First-principles data

Calculations on PdCu₅Au₆ (Cmmm) with DFT (r2SCAN) yield an interband part of Im ε(ω) at a photon energy of 0.5 eV of 75, an interband part of Im ε(ω) at a photon energy of 0.75 eV of 23, an interband part of Im ε(ω) at a photon energy of 1 eV of 10, an interband part of Im ε(ω) at a photon energy of 1.25 eV of 6.5, an interband part of Im ε(ω) at a photon energy of 1.5 eV of 7.4 and an interband part of Im ε(ω) at a photon energy of 2 eV of 10.
Calculations on NiRhAs (Pnma) with DFT (r2SCAN) yield an interband part of Im ε(ω) at a photon energy of 3 eV of 14 and an interband part of Im ε(ω) at a photon energy of 5 eV of 7.5.
Calculations on Zr₄Ta₃ (I4/mmm) with DFT (r2SCAN) yield an interband part of Im ε(ω) at a photon energy of 3 eV of 13 and an interband part of Im ε(ω) at a photon energy of 5 eV of 16.
Calculations on BaSbI (Cmcm) with r²SCAN+rVV10 yield an interband part of Im ε(ω) at a photon energy of 3 eV of 2.3 and an interband part of Im ε(ω) at a photon energy of 5 eV of 4.6.
With DFT (r2SCAN), we obtain for BaPdIn₂ (Cmcm) an interband part of Im ε(ω) at a photon energy of 3 eV of 10 and an interband part of Im ε(ω) at a photon energy of 5 eV of 4.3.
Calculations on La₃Rh₄Zn₇ (C2/m) with DFT (r2SCAN) yield an interband part of Im ε(ω) at a photon energy of 0.5 eV of 90, an interband part of Im ε(ω) at a photon energy of 0.75 eV of 56, an interband part of Im ε(ω) at a photon energy of 1 eV of 43, an interband part of Im ε(ω) at a photon energy of 1.25 eV of 32, an interband part of Im ε(ω) at a photon energy of 1.5 eV of 26 and an interband part of Im ε(ω) at a photon energy of 2 eV of 20.
Calculations on BaSrGa₂Ge₂ (P6₃/mmc) with DFT (r2SCAN) yield an interband part of Im ε(ω) at a photon energy of 0.5 eV of 15, an interband part of Im ε(ω) at a photon energy of 0.75 eV of 22, an interband part of Im ε(ω) at a photon energy of 1 eV of 14, an interband part of Im ε(ω) at a photon energy of 1.25 eV of 11, an interband part of Im ε(ω) at a photon energy of 1.5 eV of 11 and an interband part of Im ε(ω) at a photon energy of 2 eV of 14.
With DFT (r2SCAN), we obtain for BaPdGe₂ (Pmmn) an interband part of Im ε(ω) at a photon energy of 3 eV of 11 and an interband part of Im ε(ω) at a photon energy of 5 eV of 6.0.
Calculations on Ca₂LaYSe₄ (P2/m) with r²SCAN+rVV10 yield an interband part of Im ε(ω) at a photon energy of 0.5 eV of 1.4, an interband part of Im ε(ω) at a photon energy of 0.75 eV of 2.8, an interband part of Im ε(ω) at a photon energy of 1 eV of 6.2, an interband part of Im ε(ω) at a photon energy of 1.25 eV of 2.2, an interband part of Im ε(ω) at a photon energy of 1.5 eV of 1.4 and an interband part of Im ε(ω) at a photon energy of 2 eV of 1.6.
Calculations on LaNi2GaSb (P4/nmm) with DFT (r2SCAN) yield an interband part of Im ε(ω) at a photon energy of 3 eV of 9.0 and an interband part of Im ε(ω) at a photon energy of 5 eV of 8.4.
With DFT (r2SCAN), we obtain for Au8ZnSn2 (C2/m) an interband part of Im ε(ω) at a photon energy of 0.5 eV of 132, an interband part of Im ε(ω) at a photon energy of 0.75 eV of 78, an interband part of Im ε(ω) at a photon energy of 1 eV of 58, an interband part of Im ε(ω) at a photon energy of 1.25 eV of 39, an interband part of Im ε(ω) at a photon energy of 1.5 eV of 27 and an interband part of Im ε(ω) at a photon energy of 2 eV of 14.
Calculations on La₂PdPt₃Sn₄ (P-4m2) with DFT (r2SCAN) yield an interband part of Im ε(ω) at a photon energy of 0.5 eV of 70, an interband part of Im ε(ω) at a photon energy of 0.75 eV of 36, an interband part of Im ε(ω) at a photon energy of 1 eV of 27, an interband part of Im ε(ω) at a photon energy of 1.25 eV of 19, an interband part of Im ε(ω) at a photon energy of 1.5 eV of 16 and an interband part of Im ε(ω) at a photon energy of 2 eV of 15.
Calculations on KCaReH₉ (Pnma) with DFT (r2SCAN) yield an interband part of Im ε(ω) at a photon energy of 3 eV of 1.5 and an interband part of Im ε(ω) at a photon energy of 5 eV of 0.62.
With DFT (r2SCAN), we obtain for Ba2Ni5Ge4 (C2/m) an interband part of Im ε(ω) at a photon energy of 0.5 eV of 53, an interband part of Im ε(ω) at a photon energy of 0.75 eV of 31, an interband part of Im ε(ω) at a photon energy of 1 eV of 21, an interband part of Im ε(ω) at a photon energy of 1.25 eV of 18, an interband part of Im ε(ω) at a photon energy of 1.5 eV of 16 and an interband part of Im ε(ω) at a photon energy of 2 eV of 13.
Calculations on LaCoGaN (P4/nmm) with DFT (r2SCAN) yield an interband part of Im ε(ω) at a photon energy of 0.5 eV of 19, an interband part of Im ε(ω) at a photon energy of 0.75 eV of 30, an interband part of Im ε(ω) at a photon energy of 1 eV of 30, an interband part of Im ε(ω) at a photon energy of 1.25 eV of 26, an interband part of Im ε(ω) at a photon energy of 1.5 eV of 21 and an interband part of Im ε(ω) at a photon energy of 2 eV of 13.
With DFT (r2SCAN), we obtain for Rh₆ZnIn₅ (Cmmm) an interband part of Im ε(ω) at a photon energy of 0.5 eV of 14, an interband part of Im ε(ω) at a photon energy of 0.75 eV of 22, an interband part of Im ε(ω) at a photon energy of 1 eV of 23, an interband part of Im ε(ω) at a photon energy of 1.25 eV of 21, an interband part of Im ε(ω) at a photon energy of 1.5 eV of 19 and an interband part of Im ε(ω) at a photon energy of 2 eV of 18.
Calculations on Mg8RhIr2 (Immm) with DFT (r2SCAN) yield an interband part of Im ε(ω) at a photon energy of 3 eV of 11 and an interband part of Im ε(ω) at a photon energy of 5 eV of 3.7.
With DFT (r2SCAN), we obtain for Ti₂WAl (P4/mmm) an interband part of Im ε(ω) at a photon energy of 0.5 eV of 28, an interband part of Im ε(ω) at a photon energy of 0.75 eV of 26, an interband part of Im ε(ω) at a photon energy of 1 eV of 21, an interband part of Im ε(ω) at a photon energy of 1.25 eV of 25, an interband part of Im ε(ω) at a photon energy of 1.5 eV of 27 and an interband part of Im ε(ω) at a photon energy of 2 eV of 25.
With DFT (r2SCAN), we obtain for YPd₃Au₂ (Cmmm) an interband part of Im ε(ω) at a photon energy of 3 eV of 13 and an interband part of Im ε(ω) at a photon energy of 5 eV of 8.1.
With DFT (r2SCAN), we obtain for YAuSb₂ (P4/nmm) an interband part of Im ε(ω) at a photon energy of 3 eV of 16 and an interband part of Im ε(ω) at a photon energy of 5 eV of 6.7.
With DFT (r2SCAN), we obtain for NiRh4In5 (P4/mmm) an interband part of Im ε(ω) at a photon energy of 0.5 eV of 63, an interband part of Im ε(ω) at a photon energy of 0.75 eV of 30, an interband part of Im ε(ω) at a photon energy of 1 eV of 22, an interband part of Im ε(ω) at a photon energy of 1.25 eV of 17, an interband part of Im ε(ω) at a photon energy of 1.5 eV of 15 and an interband part of Im ε(ω) at a photon energy of 2 eV of 14.
With DFT (r2SCAN), we obtain for InGa6Sn (Amm2) an interband part of Im ε(ω) at a photon energy of 0.5 eV of 177, an interband part of Im ε(ω) at a photon energy of 0.75 eV of 120, an interband part of Im ε(ω) at a photon energy of 1 eV of 65, an interband part of Im ε(ω) at a photon energy of 1.25 eV of 48, an interband part of Im ε(ω) at a photon energy of 1.5 eV of 36 and an interband part of Im ε(ω) at a photon energy of 2 eV of 25.
Calculations on TaRuRhAl (F-43m) with DFT (r2SCAN) yield an interband part of Im ε(ω) at a photon energy of 3 eV of 21 and an interband part of Im ε(ω) at a photon energy of 5 eV of 12.
With DFT (r2SCAN), we obtain for LaYGe₃ (Cmcm) an interband part of Im ε(ω) at a photon energy of 0.5 eV of 57, an interband part of Im ε(ω) at a photon energy of 0.75 eV of 39, an interband part of Im ε(ω) at a photon energy of 1 eV of 35, an interband part of Im ε(ω) at a photon energy of 1.25 eV of 35, an interband part of Im ε(ω) at a photon energy of 1.5 eV of 25 and an interband part of Im ε(ω) at a photon energy of 2 eV of 16.
Calculations on SrMg2Pd2 (I4/mmm) with DFT (r2SCAN) yield an interband part of Im ε(ω) at a photon energy of 0.5 eV of 45, an interband part of Im ε(ω) at a photon energy of 0.75 eV of 29, an interband part of Im ε(ω) at a photon energy of 1 eV of 32, an interband part of Im ε(ω) at a photon energy of 1.25 eV of 23, an interband part of Im ε(ω) at a photon energy of 1.5 eV of 19 and an interband part of Im ε(ω) at a photon energy of 2 eV of 10.
Calculations on Th3Pt4 (R-3) with DFT (r2SCAN) yield an interband part of Im ε(ω) at a photon energy of 0.5 eV of 96, an interband part of Im ε(ω) at a photon energy of 0.75 eV of 63, an interband part of Im ε(ω) at a photon energy of 1 eV of 41, an interband part of Im ε(ω) at a photon energy of 1.25 eV of 31, an interband part of Im ε(ω) at a photon energy of 1.5 eV of 23 and an interband part of Im ε(ω) at a photon energy of 2 eV of 16.
With DFT (r2SCAN), we obtain for ScGa₇ (Fm-3m) an interband part of Im ε(ω) at a photon energy of 0.5 eV of 187, an interband part of Im ε(ω) at a photon energy of 0.75 eV of 126, an interband part of Im ε(ω) at a photon energy of 1 eV of 73, an interband part of Im ε(ω) at a photon energy of 1.25 eV of 53, an interband part of Im ε(ω) at a photon energy of 1.5 eV of 42 and an interband part of Im ε(ω) at a photon energy of 2 eV of 24.
With DFT (r2SCAN), we obtain for Zr₂CSe (R-3m) an interband part of Im ε(ω) at a photon energy of 3 eV of 9.3 and an interband part of Im ε(ω) at a photon energy of 5 eV of 11.
With DFT (r2SCAN), we obtain for Sr₂CaPd₄In₃ (P-4m2) an interband part of Im ε(ω) at a photon energy of 0.5 eV of 74, an interband part of Im ε(ω) at a photon energy of 0.75 eV of 40, an interband part of Im ε(ω) at a photon energy of 1 eV of 30, an interband part of Im ε(ω) at a photon energy of 1.25 eV of 21, an interband part of Im ε(ω) at a photon energy of 1.5 eV of 14 and an interband part of Im ε(ω) at a photon energy of 2 eV of 9.2.
Calculations on Mg₈Au₂Ga (C2/m) with DFT (r2SCAN) yield an interband part of Im ε(ω) at a photon energy of 3 eV of 8.3 and an interband part of Im ε(ω) at a photon energy of 5 eV of 1.9.
With DFT (r2SCAN), we obtain for La₄In₂C (I4₁/amd) an interband part of Im ε(ω) at a photon energy of 3 eV of 11 and an interband part of Im ε(ω) at a photon energy of 5 eV of 7.3.
Calculations on SrZr₂N₃ (Immm) with DFT (r2SCAN) yield an interband part of Im ε(ω) at a photon energy of 3 eV of 4.0 and an interband part of Im ε(ω) at a photon energy of 5 eV of 6.4.